Computed values

orthorhombic WMoCu3Al3 in Pmm2, uniaxial strain ∥ [100]: -0.8% by GGA-PBE => longest Al–neighbour distance in the first coordination sphere 2.846 Å, mean transverse normal strain 0.339 %
monoclinic GaAl7As8 in C2/m, uniaxial strain ∥ [100]: -0.75% by GGA-PBEsol => longest Al–neighbour distance in the first coordination sphere 2.973 Å, mean transverse normal strain 0.203 %
Al3B5As8 in Cm, -1% biaxial strain in the (010) plane by r²SCAN => longest Al–neighbour distance in the first coordination sphere 2.456 Å, out-of-plane strain ε⊥ for the (010) orientation 0.444 %
eta2-AlCu in C2/m, +1% biaxial strain in the (001) plane by r²SCAN => longest Al–neighbour distance in the first coordination sphere 3.066 Å, out-of-plane strain ε⊥ for the (001) orientation -0.691 %
orthorhombic lanthanum aluminate in Imma, at a pressure of 8 GPa by GGA-PBEsol => longest Al–neighbour distance in the first coordination sphere 1.873 Å, ΔV/V0 -3.687 %
monoclinic GaAl7N8 in Cm, at a pressure of 2.5 GPa by GGA-PBEsol => longest Al–neighbour distance in the first coordination sphere 1.902 Å, ΔV/V0 -1.210 %
InGaAl4N6 in Cm, -2.25% uniaxial strain along [100] by GGA-PBEsol => longest Al–neighbour distance in the first coordination sphere 1.952 Å, mean transverse normal strain 0.596 %
monoclinic Cu2InAlO4 in P2/m, uniaxial strain ∥ [010]: -0.75% by GGA-PBEsol => longest Al–neighbour distance in the first coordination sphere 1.973 Å, mean transverse normal strain 0.161 %
AlB6N7 in Fmm2 by r2SCAN+D3(BJ) => longest Al–neighbour distance in the first coordination sphere 1.742 Å
WMo2Al in Ama2, -1.2% uniaxial strain along [001] by r²SCAN => longest Al–neighbour distance in the first coordination sphere 2.787 Å, mean transverse normal strain 0.352 %
orthorhombic Sc2NbVAl4Sb4 in C222, +0.8% isotropic strain within the (010) plane by GGA-PBEsol => longest Al–neighbour distance in the first coordination sphere 3.604 Å, out-of-plane strain ε⊥ for the (010) orientation -0.301 %
monoclinic InGaAl2N4 in Cm, -2% isotropic strain within the (001) plane by GGA-PBEsol => longest Al–neighbour distance in the first coordination sphere 1.979 Å, out-of-plane strain ε⊥ for the (001) orientation 1.596 %
AlB3N4 in Imm2, at 2 GPa by r2SCAN+D3(BJ) => longest Al–neighbour distance in the first coordination sphere 1.684 Å, ΔV/V0 -5.281 %
GaAlN2 in Pmn21, -2.4% uniaxial strain along [100] by GGA-PBE => longest Al–neighbour distance in the first coordination sphere 1.917 Å, mean transverse normal strain 0.551 %
monoclinic Mn2AlSb in P2_1, uniaxial strain ∥ [001]: -1% by GGA-PBE => longest Al–neighbour distance in the first coordination sphere 3.148 Å, mean transverse normal strain 0.270 %
orthorhombic GaAlNP in Pmm2 by GGA-PBEsol => longest Al–neighbour distance in the first coordination sphere 1.960 Å